Calculated properties

## IrPt2Fe in Pmmm
r2SCAN results
remark: not the ground state; doubtful; without LO-TO splitting
highest phonon wavenumber at q = 0 (without LO–TO splitting): 203 cm^-1

## AlIn<sub>5</sub>P<sub>3</sub>As<sub>3</sub> in P3m1, trigonal
PBEsol results
remark: without LO-TO splitting
highest phonon wavenumber at q = 0 (without LO–TO splitting): 359 cm^-1

## Al<sub>4</sub>InAs<sub>2</sub>Sb<sub>3</sub> in Cm, monoclinic, +2% [010] uniaxial strain, lateral dimensions fixed
r2SCAN results
remark: without LO-TO splitting
highest phonon wavenumber at q = 0 (without LO–TO splitting): 335 cm^-1

## Al<sub>2</sub>GaB<sub>2</sub>N<sub>5</sub> in R3m, rhombohedral
PBEsol results
remark: without LO-TO splitting
highest phonon wavenumber at q = 0 (without LO–TO splitting): 1172 cm^-1

## ScSF in P4/nmm, tetragonal, lattice parameters set to YSF values
PBEsol results
remark: without LO-TO splitting
highest phonon wavenumber at q = 0 (without LO–TO splitting): 306 cm^-1

## PbAgTeF in P4/nmm, tetragonal, under 6 GPa
r2SCAN results
remark: without LO-TO splitting
highest phonon wavenumber at q = 0 (without LO–TO splitting): 258 cm^-1

## Zr<sub>2</sub>S in P-3m1, trigonal
r2SCAN results
remark: without LO-TO splitting
highest phonon wavenumber at q = 0 (without LO–TO splitting): 357 cm^-1

## Hf<sub>2</sub>N<sub>2</sub>Se in P6<sub>3</sub>/mmc, hexagonal, biaxially strained by -0.75% in the (0001) plane
PBEsol results
remark: without LO-TO splitting
highest phonon wavenumber at q = 0 (without LO–TO splitting): 619 cm^-1